First-principles data

HSE06 ΔSCF on r2SCAN geometries predicts that a Zn atom (with a share of the trapped electrons; neighbours O at 1.97, 2.04 and 2.05 Å; nearest metal Ga at 2.50 Å; 4.31 Å from the defect) at interstitial H (charge -1; as a hydroxyl; nearest metals Ga at 2.2 Å, Zn at 2.3 Å, Ga at 2.7 Å, Ga at 2.7 Å and In at 3.0 Å) in InGaZnO4 in the amorphous phase (remark: not checked against measurements; a learned potential made the glass; metals trap two of the electrons, and in HSE06 such forms are almost never as stable as charge +1; without the cell's charged background, about 0.2 eV higher per unit of positive charge) has a XPS chemical shift ΔE_b of the Zn 2p level relative to its mean in the defect-free film of 0.07 eV.

vdW-DF2 predicts that Sb(NMe2)3 adsorbed on bare Cu(111) (coverage 1.14 per nm², intact) (remark: the same calculation in r2SCAN+rVV10 missed its lab check) has an adsorption energy (negative if bound) of -0.90 eV.

LDA gives rock-salt AlN co-doped with 16.7 at.% Ca and 8.33 at.% Ta (cation basis) (σ = 0, single SQS configuration, Al36Ca8Ta4N48) (remark: not checked against measurements) a lattice parameter a of 4.208 Å.

transition-state theory on HSE06-D3(BJ)//r2SCAN+rVV10 predicts that the etch step (*Ge)2(*GeH)SiH + HCl(g) → (*Ge)(*GeH)SiHCl + *GeH (HCl breaking the Si-Ge back bond; Ge in place of three of the site's Si neighbours) on Si(100)(2×1)-H, one H atop each dimer atom (1.18 nm² slab cell) (remark: r2SCAN+rVV10 missed its lab check on barriers; a lower path may exist; other bonds change too) has a log10 of the pseudo-first-order rate constant in s⁻¹ per free site, from the gas at 1 Torr and 25 °C of -18.0, a log10 of the pseudo-first-order rate constant in s⁻¹ per free site, from the gas at 1 Torr and 250 °C of -9.0, a log10 of the pseudo-first-order rate constant in s⁻¹ per free site, from the gas at 1 Torr and 600 °C of -4.2, a log10 of the kinetic constant in s⁻¹ for the adsorbed molecule passing over the barrier at 25 °C of -12.2 and a log10 of the kinetic constant in s⁻¹ for the adsorbed molecule passing over the barrier at 250 °C of -2.0.

PBE0-D3(BJ) predicts that gaseous AlBr3(NMe3) has a molecular dipole moment of 6.58 D, a HOMO energy level of -7.76 eV, a calculated ε_LUMO − ε_HOMO of 7.18 eV, a ZPE of 336.1 kJ mol⁻¹, an absolute entropy at 298 K (standard state) of 456 J/(mol K) and a harmonic vibrational frequency of the most intense IR band of 464 cm⁻¹.

r2SCAN ΔSCF on r2SCAN+rVV10 geometries predicts that a Si atom (bonded to 2 H and 2 Cl) of intact adsorbed SiH2Cl2 on (2×2) phase of fcc-site O on Ir(111) at 1/4 ML coverage (coverage 0.98 × 10¹⁴ cm⁻²) (remark: its lab check passed, but had no case like this; at best metastable, as a reacted form is lower) has an E_B(Si 2p3/2) (E_F = 0, calibrated to one experimental line) of 101.63 eV.

r2SCAN+rVV10 gives (cyclopentadienyl)tris(dimethylamido)hafnium adsorbed on a full inhibitor layer of bis(dimethylamino)dimethylsilane (bound by SiMe2(NMe2)2 → SiC6H17N2* + ½ H2; 1.9 per nm²), less one molecule per cell, on clean (0001) facet of Ru (in-plane cell area 1.57 nm²) (remark: not checked against measurements) an adsorption energy for molecular (undissociated) adsorption, negative if favorable of -1.79 eV.

r2SCAN gives a Zn atom (neighbours O at 1.97, 1.99, 2.17 and 2.24 Å; H at 1.68 Å; nearest metal Zn at 2.83 Å; 1.68 Å from the defect) at interstitial H (charge -1; as H on metal; nearest metals Zn at 1.7 Å, In at 1.8 Å, Zn at 2.7 Å, Zn at 2.8 Å and Zn at 2.8 Å) in amorphous In-Zn oxide (In:Zn = 1:1) (remark: such values missed their lab check; a learned potential made the glass; usually not the lowest form at this charge) a ⁶⁷Zn C_Q of -21.1 MHz and an EFG asymmetry parameter η of 0.78.

r2SCAN predicts that a Zn atom (bonded to 4 O; 3.44 Å from the defect) at interstitial H (charge +1; as a hydroxyl; nearest metals Zn at 2.5 Å, Zn at 2.5 Å, Zn at 2.5 Å, Zn at 2.6 Å and Zn at 2.7 Å) in amorphous In-Zn oxide (In:Zn = 1:3) (remark: not checked against measurements; a learned potential made the glass; without the cell's charged background, about 0.2 eV higher per unit of positive charge; with the core hole its sign may differ) has an initial-state Zn 1s core-level shift (CLS) from the mean Zn binding energy in the defect-free film of -0.38 eV and a change in the atom's initial-state Zn 1s binding energy on introducing the defect of 0.00 eV.

r2SCAN ΔSCF on r2SCAN+rVV10 geometries gives a C atom (bonded to 3 H and Si; one of 3 alike) of intact adsorbed trimethyl(pyrrolidino)silane on dehydrated amorphous SiO2 surface exposing strained silicon atoms and bearing 1.4 free OH groups per square nanometer (coverage 0.69 × 10¹⁴ cm⁻²) (remark: its lab check passed, but had no case like this; one small patch, and a learned potential made the glass; the surface is metastable, as it has a lower form) a C 1s core-electron binding energy (CEBE) from the adsorbate-free substrate's vacuum level on a scale anchored to one measured line of 290.40 eV.

r2SCAN with HSE06 band edges gives Cd at a substitutional site in carbon (space group #227) (remark: not converged with the cell's size; the host's gap may be too narrow) a (-1/-2) level relative to the valence band maximum of 3.69 eV and a (-1/-2) level's depth below the conduction band minimum of 1.61 eV.

r2SCAN-D4//PBE0-D3(BJ) predicts that the gas-phase reaction CrI3 → CrI2 + I has a BDE_298 of 183.8 kJ mol⁻¹.